r2SCAN ΔSCF on r2SCAN+rVV10 geometries predicts that an F atom (bonded to 3 Co of the surface; one of 2 alike) of the adsorbed product of the step WF5* → WF4* + F* (earlier: WF6 dissociates at its bond to F) on bare Co(0001) surface (surface concentration Γ = 1.19 nm⁻²) (remark: its lab check passed, but had no case like this; the product may have lower forms) has a binding energy of the F 1s photoemission line (zero at the Fermi level, calibrated using one measured line) of 683.75 eV. PBEsol ΔSCF on HSE06 geometries gives an added F atom (bonded to 1 Si at 1.61 Å; 2.1 Å into the amorphous SiO2 from the interface) at an O vacancy with added 2 F (charge 0; 1.8 Å into the amorphous SiO2 from the interface) in a stack of bilayer model 2 of a-SiO2 on top of a-InGaZnO4 (remark: atoms' shifts narrowly missed their lab check; one small model of the interface) a F 1s BE vs. amorphous InGaZnO4 VBM (calibrated to one measured line) of 684.94 eV. r2SCAN ΔSCF on r2SCAN+rVV10 geometries gives an F atom (in C2F3O2; bonded to C; one of 3 alike) of the adsorbed product of the step OH* + CF3COOH → O2CCF3* + H2O on In2O3(111) (bixbyite, hydroxylated, bridging OH: 3.4 nm⁻²) (surface concentration Γ = 0.56 nm⁻²) (remark: its lab check passed, but had no case like this; the product may have lower forms) a binding energy E_b of the fluorine 1s level with respect to the vacuum level of the surface without adsorbates (calibrated to one measured line) of 692.94 eV. r2SCAN ΔSCF on HSE06 geometries gives an added F atom (bonded to 1 Si at 1.58 Å; 3.9 Å into the amorphous Si4O5N2 from the interface) at an O vacancy with added F (charge -1; 2.1 Å into the amorphous Si4O5N2 from the interface) in a stack of Si4O5N2 on Si(001) (remark: atoms' shifts narrowly missed their lab check; one small model of the interface) a F 1s peak position in binding energy (zero at the Si VBM, one-point experimental calibration) of 685.78 eV. PBEsol ΔSCF on r2SCAN+rVV10 geometries predicts that a surface F atom (bonded to Hf, and to Zr of the adsorbate; level with the adsorbate-free surface's top heavy atom) beside intact adsorbed ZrCp(NMe2)3 on fluorinated monoclinic HfO2(-111), with 18.3 F per nm² (coverage 0.76 per nm²) (remark: its lab check passed, but had no case like this; the surface is metastable, as it has a lower form; partly dissociated, with a bond stretched by over 18%; a bond of the surface opens) has a binding energy E_b of the fluorine 1s level with respect to the vacuum level of the surface without adsorbates (calibrated to one measured line) of 691.95 eV. RPBE ΔSCF on r2SCAN+rVV10 geometries predicts that an F atom (bonded to 3 W of the surface) of reacted CF2 (split into CF (on W) and F (on W)) on bare W(110) surface (surface concentration Γ = 0.88 nm⁻²) (remark: its lab check passed, but had no case like this; other products may be lower) has a binding energy of the F 1s photoemission line (zero at the Fermi level, calibrated using one measured line) of 684.84 eV. HSE06 ΔSCF on r2SCAN+rVV10 geometries gives an F atom (bonded to Cl; accepting an H bond from N; one of 3 alike) of intact adsorbed ClF3 on Si(100)(2×1) with 0.5 ML NH2 and 0.5 ML H paired on each dimer, with NH2 confined to one side of the row (surface concentration Γ = 0.85 nm⁻²) (remark: at best metastable, as a reacted form is lower; less sure, as electrons probably drifted into a level that the hole pulls down) a binding energy E_b of the fluorine 1s level with respect to the vacuum level of the surface without adsorbates (calibrated to one measured line) of 688.12 eV. PBEsol ΔSCF on r2SCAN+rVV10 geometries gives an F atom (in F3S, which has no bond to the surface; bonded to S; F-S 1.58 Å; one of 2 alike) of reacted SF6 (split into F3S (with no bond to the surface) and 3 × F (on Al)) on bare Al(111) surface (surface concentration Γ = 0.91 nm⁻²) (remark: its lab check passed, but had no case like this; other products may be lower; a charge-transfer final state, so the main line may lie higher) a binding energy of the F 1s photoemission line (zero at the Fermi level, calibrated using one measured line) of 686.48 eV. HSE06 ΔSCF on r2SCAN+rVV10 geometries gives a surface F atom (bonded to Zn, and to Al of the adsorbate; 0.1 Å above the adsorbate-free surface's top heavy atom) beside reacted AlCl3 (split into AlCl2 (on F and O) and Cl (on Zn)) on fluorinated wurtzite ZnO(10-10) (F coverage 11.9 nm⁻²) (surface concentration Γ = 0.75 nm⁻²) (remark: its lab check passed, but had no case like this; the surface is metastable, as it has a lower form; other products may be lower) a binding energy E_b of the fluorine 1s level with respect to the vacuum level of the surface without adsorbates (calibrated to one measured line) of 692.46 eV. PBEsol ΔSCF on r2SCAN+rVV10 geometries predicts that an F atom (bonded to Xe, and to Ga of the surface) of intact adsorbed XeF2 on clean GaN(10-10) surface (surface concentration Γ = 1.01 nm⁻²) (remark: its lab check passed, but had no case like this; at best metastable, as a reacted form is lower; less sure, as electrons probably drifted into a level that the hole pulls down) has a binding energy E_b of the fluorine 1s level with respect to the vacuum level of the surface without adsorbates (calibrated to one measured line) of 689.61 eV. HSE06 ΔSCF gives an added F atom (bonded to 2 Ga at 1.93 to 1.95 Å with an angle of 145°; 0.2 Å into the GaN from the interface at the Ga face (0001) of GaN) at an N vacancy with added F (charge 0; 0.2 Å into the GaN from the interface at the Ga face (0001) of GaN) in a stack of slab of GaN with SiO2-covered polar faces (remark: atoms' shifts narrowly missed their lab check; one small model of the interface) a F 1s line position on the binding-energy scale (GaN VBM at zero, calibrated to one measured line) of 683.32 eV. r2SCAN ΔSCF on r2SCAN+rVV10 geometries gives an F atom (bonded to Si of the surface; F-surface Si 1.61 Å) of reacted ClF3 (split into Cl (on Ge) and 3 × F (on Si)) on clean p(2×2)-reconstructed Si0.5Ge0.5(100) surface with asymmetric dimers (surface concentration Γ = 0.82 nm⁻²) (remark: one random arrangement of the alloy; other products may be lower) a binding energy E_b of the fluorine 1s level with respect to the vacuum level of the surface without adsorbates (calibrated to one measured line) of 689.88 eV. PBEsol ΔSCF on r2SCAN+rVV10 geometries predicts that an F atom (in F5W; bonded to W; F-W 1.90 Å; one of 4 alike) of the adsorbed product of the step WF6 → WF5* + F* on clean InAs(110) surface (surface concentration Γ = 0.64 nm⁻²) (remark: its lab check passed, but had no case like this; the product may have lower forms; less sure, as electrons probably drifted into a level that the hole pulls down) has a binding energy E_b of the fluorine 1s level with respect to the vacuum level of the surface without adsorbates (calibrated to one measured line) of 689.89 eV. PBEsol ΔSCF on r2SCAN+rVV10 geometries gives an F atom (in F3S; bonded to S; F-S 1.60 Å) of reacted SF4 (split into F3S (on O) and F (on Al)) on clean α-Al2O3(0001) (surface concentration Γ = 0.73 nm⁻²) (remark: its lab check passed, but had no case like this; other products may be lower) a binding energy E_b of the fluorine 1s level with respect to the vacuum level of the surface without adsorbates (calibrated to one measured line) of 691.97 eV. HSE06 ΔSCF on r2SCAN+rVV10 geometries predicts that a surface F atom (bonded to Al; 0.1 Å below the adsorbate-free surface's top heavy atom; one of 4 alike) beside intact adsorbed acetic acid on AlN(0001) with 3/4 ML of F (1 ML = one per top-layer Al atom) (surface concentration Γ = 1.00 nm⁻²) (remark: its lab check passed, but had no case like this; the slab has an unscreened polarization field; the slab's own field lowers the top's lines by roughly 0.55 eV against the substrate's; a bond of the surface opens) has a binding energy E_b of the fluorine 1s level with respect to the vacuum level of the surface without adsorbates (calibrated to one measured line) of 690.39 eV. HSE06 ΔSCF predicts that an added F atom (bonded to 1 Si at 1.61 Å; 0.3 Å into the amorphous SiO2 from the interface) at a Si dangling bond (backed by two Si and one Ge) with added F (charge 0; 0.3 Å into the Si0.75Ge0.25 from the interface) in a stack of SiO2/Si0.75Ge0.25(110) strained to Si (remark: atoms' shifts narrowly missed their lab check; one small model of the interface) has a F 1s line position on the binding-energy scale (Si0.75Ge0.25 VBM at zero, calibrated to one measured line) of 684.83 eV.